Calculations on the reaction CCCC* → CCC* + C* on Mo(321) with rev-vdW-DF2 (remark: the saddle has no imaginary mode on a rigid slab) yield a d(C–C) at the saddle point for the bond being cleaved of 2.69 Å, a net charge on the adsorbate at the saddle point (Bader partitioning) of -2.84 e and an E_ZPE(TS) − E_ZPE(IS) of -0.01 eV.